DFT results

Crystal; Symmetry; Functional; Result
KAc(SeO₃)₂; #148; hybrid DFT (HSE06); "theoretical smallest direct gap 6.02 eV; theoretical band gap in the presence of spin-orbit coupling 5.69 eV; theoretical spin-orbit-corrected direct band-gap energy 6.02 eV"
CsRbNpBr6; P-31c; hybrid DFT (HSE06); theoretical smallest direct gap 2.95 eV